Simulation summary

- H2O adsorbed on bare cubic TaN(100), distorted, coverage 0.65 per nm², intact: r2SCAN+rVV10 (remark: this method missed its lab check; the thin slab distorts; the surface is metastable, as it has a lower form; at best metastable, as a reacted form is lower in r2SCAN+rVV10) adsorption energy E_ads (negative = exothermic) -1.07 eV